DFT results

We ran a fit to the RPA's screening (on r²SCAN's bands) on ZrNbO<sub>3</sub>N in P-1, No. 2 and found that its inverse screening length is 1.45 Å⁻¹.
We ran a fit to the RPA's screening (on r²SCAN's bands) on KGaTe<sub>2</sub> in I4/mcm, No. 140 and found that its inverse screening length is 1.15 Å⁻¹.
When GaAlO<sub>3</sub> in R-3, No. 148 is calculated with a fit to the RPA's screening (on r²SCAN's bands), the inverse screening length is 1.51 Å⁻¹.
We ran a fit to the RPA's screening (on r²SCAN's bands) on CuBe<sub>2</sub>GaTe<sub>4</sub> in I-4, No. 82 and found that its inverse screening length is 1.20 Å⁻¹.
When Be2BAsSeS in P3m1 is calculated with a fit to the RPA's screening (on r²SCAN's bands), the inverse screening length is 1.31 Å⁻¹.
When Ag<sub>3</sub>SbS<sub>3</sub> in P2<sub>1</sub>/c, No. 14 is calculated with a fit to the RPA's screening (on r²SCAN's bands), the inverse screening length is 1.29 Å⁻¹.
We ran a fit to the RPA's screening (on r²SCAN's bands) on cubic BAs and found that its inverse screening length is 1.36 Å⁻¹.
When GeSi<sub>5</sub> in P-3m1, No. 164 is calculated with a fit to the RPA's screening (on r²SCAN's bands), the inverse screening length is 1.22 Å⁻¹.
We ran a fit to the RPA's screening (on r²SCAN's bands) on MnAlSi in I4mm and found that its inverse screening length is 1.45 Å⁻¹.
We ran a fit to the RPA's screening (on r²SCAN's bands) on SrPtH<sub>4</sub> in C2/c, No. 15 and found that its inverse screening length is 1.28 Å⁻¹.
When LiGa2AsSe2 in I-4m2 is calculated with a fit to the RPA's screening (on r²SCAN's bands), the inverse screening length is 1.18 Å⁻¹.
When SrAgAs in P6<sub>3</sub>/mmc, No. 194 is calculated with a fit to the RPA's screening (on r²SCAN's bands), the inverse screening length is 1.24 Å⁻¹.
We ran a fit to the RPA's screening (on r²SCAN's bands) on TaO<sub>2</sub>Br in P4/mmm, No. 123 and found that its inverse screening length is 1.19 Å⁻¹.
When chalcopyrite ZnGeAs<sub>2</sub> is calculated with a fit to the RPA's screening (on r²SCAN's bands), the inverse screening length is 1.20 Å⁻¹.
When Sr<sub>5</sub>P<sub>3</sub>H in P6<sub>3</sub>/mcm, No. 193 is calculated with a fit to the RPA's screening (on r²SCAN's bands), the inverse screening length is 1.21 Å⁻¹.
We ran a fit to the RPA's screening (on r²SCAN's bands) on Cd<sub>2</sub>GeTe<sub>4</sub> in I-4, No. 82 and found that its inverse screening length is 1.15 Å⁻¹.